- BiSeBr (bismuth selenobromide) (space group P63mc): vdW-DF3-opt2 K0 24 GPa